Computed values

Compound & Space group & System & Method & Result \\
\hline
VPtSSe$_3$ & #156 & with the lattice vectors of TaPtSSe$_3$ & PBEsol & calculated band gap E$_g$ 0.0 eV \\
VWZn & #156 & biaxial ε$_∥$ = +1%, (11$\bar{2}$0) plane & BEEF-vdW & volume 15 Å^3/atom \\